First-principles data

r2SCAN gives Ho₅Os₂Te₂ (space group Cmce) a volume of 25.7 Å³/atom.